Calculated properties

Q: What does r²SCAN+D4 give for La2PTe in Pmmn (remark: doubtful: it includes the strain energy of another functional's geometry)?
A: The enthalpy of formation is -1.90 eV/atom.

Task: estimate the DFT-HSE06 result for Hf_Ti in CuMoTi in P4/nmm (1 out of 8).
Answer: electronic DOS in a window of about ±0.4 eV centered on the Fermi energy 0.396 states/eV per atom

Q: What does DFT (LDA) give for the (11-20) surface of YNiCuZn in R3m (8.3 Å film) (remark: doubtful: it includes the strain energy of another functional's geometry)?
A: The γ_surf is 1.60 J/m².

Task: estimate the DFT-HSE06 result for neutral V_Ge (next to 2 Ge and 2 Si) in ordered Si0.5Ge0.5 in R3 (supercell size: 32 atoms).
Answer: computed energy of the lowest unoccupied state relative to the highest occupied state 0.000 eV

Task: estimate the r²SCAN+D3(BJ) result for a vanadium-for-tantalum substitution in PdTa2S6 in C2/m (x_V = 25%).
Answer: electronic DOS in a window of about ±0.4 eV centered on the Fermi energy 0.141 states/eV per atom

Task: estimate the DFT-r2SCAN result for Ga_Zn in Zn2MgSrF8 in Cmmm (1 out of 8).
Answer: a-axis length 6.639 angstrom, unit-cell parameter b 6.989 angstrom, lattice parameter c 6.831 angstrom, average nearest-neighbor distance at the 6-coordinate dopant site 1.888 angstrom and relative change in mean atomic volume 1.324 %

Task: estimate the DFT-PBEsol result for HfSi3O8 in Immm (remark: doubtful: the cell and its end members may not have kept one structure).
Answer: energy of mixing ΔE_mix (reference states: HfO2 and SiO2, both in space group P42/mnm) 156.5 meV/atom

Q: What does BEEF-vdW give for IrRh5Al6 in C2/m?
A: The electronic DOS in a window of about ±0.4 eV centered on the Fermi energy is 0.343 states/eV per atom.

Task: estimate the DFT-r2SCAN result for the (010) surface of LaCuO3 in Pbcm (19.0 Å film).
Answer: ionisation energy 4.86 eV

Q: What does DFT-HSE06 give for a (100) slab of ZrYAs in I4/mmm (d_slab = 8.1 Å)?
A: The WF is 3.49 eV.

Task: estimate the DFT-r2SCAN result for Sc_Nb (6-fold site) in NbSeO5 in P1 (1 out of 4).
Answer: a-axis length 5.269 angstrom, unit-cell parameter b 5.570 angstrom, lattice parameter c 7.561 angstrom, average nearest-neighbor distance at the 6-coordinate dopant site 2.111 angstrom and relative change in mean atomic volume 0.388 %

Task: estimate the DFT-r2SCAN result for a (110) film of LaCN2F (about 13 Å thick (on the ordered crystal's own axes), with H for the outermost F).
Answer: electron affinity (EA) 2.29 eV